{"compound": "Li5TlS4", "space_group": "#164", "method": "DFT (r2SCAN)", "mass density [g/cc]": 3.26, "signed distance to the hull of all other phases (positive above) [meV atom⁻¹]": 38, "crystal binding energy relative to isolated atoms [eV/atom]": 3.35}
{"compound": "HfNi3H4", "space_group": "Pmn21", "method": "DFT (r2SCAN)", "mass density [g/cc]": 9.41, "signed distance to the hull of all other phases (positive above) [meV atom⁻¹]": 26, "crystal binding energy relative to isolated atoms [eV/atom]": 3.96, "electronic density of states at the Fermi level N(E_F) [per eV per atom]": 0.15}
{"compound": "Na2AcCmPo4", "space_group": "R-3m", "method": "DFT (r2SCAN)", "mass density [g/cc]": 7.52, "signed distance to the hull of all other phases (positive above) [meV atom⁻¹]": 10, "crystal binding energy relative to isolated atoms [eV/atom]": 3.59}
{"compound": "ZrTe", "space_group": "#187", "method": "r²SCAN+rVV10", "mass density [g/cc]": 7.57, "signed distance to the hull of all other phases (positive above) [meV atom⁻¹]": -53, "crystal binding energy relative to isolated atoms [eV/atom]": 5.32, "electronic density of states at the Fermi level N(E_F) [per eV per atom]": 0.12}
{"compound": "SrOs2Si2", "space_group": "#139", "method": "DFT (r2SCAN)", "mass density [g/cc]": 9.56, "crystal binding energy relative to isolated atoms [eV/atom]": 6.00, "electronic density of states at the Fermi level N(E_F) [per eV per atom]": 0.43}
{"compound": "La2O2(CO3)", "space_group": "#44", "method": "DFT (r2SCAN)", "mass density [g/cc]": 5.21, "signed distance to the hull of all other phases (positive above) [meV atom⁻¹]": 176, "crystal binding energy relative to isolated atoms [eV/atom]": 6.58}
{"compound": "Zr3Mn3C", "space_group": "#227", "method": "DFT (r2SCAN)", "mass density [g/cc]": 6.42, "signed distance to the hull of all other phases (positive above) [meV atom⁻¹]": 49, "crystal binding energy relative to isolated atoms [eV/atom]": 5.29, "electronic density of states at the Fermi level N(E_F) [per eV per atom]": 0.53}
{"compound": "Cu2HgSnTe4", "space_group": "#82", "method": "DFT (r2SCAN)", "mass density [g/cc]": 6.57, "signed distance to the hull of all other phases (positive above) [meV atom⁻¹]": 3, "crystal binding energy relative to isolated atoms [eV/atom]": 2.76, "electronic density of states at the Fermi level N(E_F) [per eV per atom]": 0.034, "experimental value": "Cu2HgSnTe4 (stannite, I-42m): density = 6.76 g/cm³ (300 K, X-ray)"}
{"compound": "Ba2PtAu2", "space_group": "#164", "method": "DFT (PBE)", "mass density [g/cc]": 8.47, "signed distance to the hull of all other phases (positive above) [meV atom⁻¹]": 289, "crystal binding energy relative to isolated atoms [eV/atom]": 3.57, "electronic density of states at the Fermi level N(E_F) [per eV per atom]": 0.04}
{"compound": "Sc2FeIr4SiB2", "space_group": "#127", "method": "DFT (r2SCAN)", "mass density [g/cc]": 12.84, "signed distance to the hull of all other phases (positive above) [meV atom⁻¹]": -17, "crystal binding energy relative to isolated atoms [eV/atom]": 6.71, "electronic density of states at the Fermi level N(E_F) [per eV per atom]": 0.10}
{"compound": "Cs2KCuF6", "space_group": "#225", "method": "DFT (PBE)", "mass density [g/cc]": 4.20, "signed distance to the hull of all other phases (positive above) [meV atom⁻¹]": -73, "crystal binding energy relative to isolated atoms [eV/atom]": 3.59}
{"compound": "NaTl2Bi", "space_group": "#123", "method": "DFT (r2SCAN)", "mass density [g/cc]": 9.07, "signed distance to the hull of all other phases (positive above) [meV atom⁻¹]": 45, "crystal binding energy relative to isolated atoms [eV/atom]": 2.04, "electronic density of states at the Fermi level N(E_F) [per eV per atom]": 0.61}
{"compound": "LiVAs", "space_group": "#129", "method": "DFT (r2SCAN)", "mass density [g/cc]": 4.57, "signed distance to the hull of all other phases (positive above) [meV atom⁻¹]": 19, "crystal binding energy relative to isolated atoms [eV/atom]": 3.73, "electronic density of states at the Fermi level N(E_F) [per eV per atom]": 0.03}
{"compound": "Cu3S2", "space_group": "#204", "method": "DFT (r2SCAN)", "mass density [g/cc]": 5.47, "signed distance to the hull of all other phases (positive above) [meV atom⁻¹]": 194, "crystal binding energy relative to isolated atoms [eV/atom]": 3.59, "electronic density of states at the Fermi level N(E_F) [per eV per atom]": 0.83}
{"compound": "NbVO4", "space_group": "#109", "method": "r²SCAN+rVV10", "mass density [g/cc]": 5.26, "signed distance to the hull of all other phases (positive above) [meV atom⁻¹]": -29, "crystal binding energy relative to isolated atoms [eV/atom]": 6.72}
{"compound": "MnFeF5", "space_group": "C2221", "method": "r²SCAN+U", "mass density [g/cc]": 3.93, "signed distance to the hull of all other phases (positive above) [meV atom⁻¹]": 8}
{"compound": "YScO3", "space_group": "Pnma", "method": "DFT (PBE)", "mass density [g/cc]": 4.84, "signed distance to the hull of all other phases (positive above) [meV atom⁻¹]": 33, "crystal binding energy relative to isolated atoms [eV/atom]": 7.07, "experimental value": "density = 4.931 g/cm³ (perovskite, from unit-cell volume)"}
{"compound": "Mn3CAs", "space_group": "#140", "method": "DFT (r2SCAN)", "mass density [g/cc]": 6.82, "crystal binding energy relative to isolated atoms [eV/atom]": 4.22, "electronic density of states at the Fermi level N(E_F) [per eV per atom]": 0.386}
{"compound": "LaTiBO5", "space_group": "#144", "method": "DFT (r2SCAN)", "mass density [g/cc]": 4.79, "signed distance to the hull of all other phases (positive above) [meV atom⁻¹]": 58, "crystal binding energy relative to isolated atoms [eV/atom]": 6.91}
{"compound": "ZrH3", "space_group": "Pm-3n", "method": "DFT (PBEsol)", "mass density [g/cc]": 5.63, "electronic density of states at the Fermi level N(E_F) [per eV per atom]": 0.23}
{"compound": "CuCo2InTe4", "space_group": "#121", "method": "DFT (r2SCAN)", "mass density [g/cc]": 5.95, "signed distance to the hull of all other phases (positive above) [meV atom⁻¹]": 56, "crystal binding energy relative to isolated atoms [eV/atom]": 3.29}
{"compound": "CuCrCl4", "space_group": "#123", "method": "DFT (r2SCAN)", "mass density [g/cc]": 2.18, "signed distance to the hull of all other phases (positive above) [meV atom⁻¹]": 344, "crystal binding energy relative to isolated atoms [eV/atom]": 2.97}
{"compound": "TiV6Os", "space_group": "#200", "method": "DFT (r2SCAN)", "mass density [g/cc]": 8.16, "crystal binding energy relative to isolated atoms [eV/atom]": 5.23, "electronic density of states at the Fermi level N(E_F) [per eV per atom]": 1.18}
{"compound": "Au3Cd", "space_group": "#139", "method": "DFT (r2SCAN)", "mass density [g/cc]": 16.19, "crystal binding energy relative to isolated atoms [eV/atom]": 2.99, "electronic density of states at the Fermi level N(E_F) [per eV per atom]": 0.24}